Mn3NiSb3 in Pnma, (001)-oriented surface; DFT-r2SCAN; E_surf 0.9 J/m^2
Mg2SnSiN4 in Pc, (100) surface; DFT-r2SCAN; E_surf 1.9 J/m^2
Na4Li3Ag2Mg3Te8 in P1, (011)-oriented surface; DFT-r2SCAN (remark: perhaps lowered by a distortion); E_surf 0.3 J/m^2
Cs8(SH)4(SeH)3F in Pm, (10-1)-oriented surface; r2SCAN+rVV10; E_surf 0.2 J/m^2
Mn2Os3Si in Cmcm, (010) surface; DFT-r2SCAN; E_surf 2.5 J/m^2
CdZn2BeTe4 in P-42m, (110) surface; r2SCAN+rVV10; E_surf 0.4 J/m^2
GeAs2O5 in Pbcn, (111) surface; DFT-r2SCAN; E_surf 0.1 J/m^2
Ba2Pd3Ag14 in R-3m, (10-11)-oriented surface; DFT-r2SCAN; E_surf 0.9 J/m^2
V4AlC3 MAX phase, (10-12)-oriented surface; DFT-r2SCAN; E_surf 2.4 J/m^2
Ba2Y3Te6 in C2/m, (131)-oriented surface; r2SCAN+rVV10; E_surf 0.5 J/m^2
Cs2HgRu(CN)6 in Fm-3m, (110)-oriented surface; DFT-r2SCAN; E_surf 0.3 J/m^2
elpasolite Rb2NaGaF6, (110)-oriented surface; DFT-r2SCAN; E_surf 0.5 J/m^2
AgCuZnSiSe4 in I-4, (312)-oriented surface; DFT-r2SCAN; E_surf 0.5 J/m^2
barium iridium trioxide in C2/c, (110)-oriented surface; DFT-r2SCAN; E_surf 0.8 J/m^2
Li11RhMo6O24 in P1, (01-1)-oriented surface; DFT-r2SCAN (remark: perhaps lowered by a distortion); E_surf 0.4 J/m^2
ZrPt5Al in C2/m, (711)-oriented surface; DFT-PBEsol; E_surf 2.0 J/m^2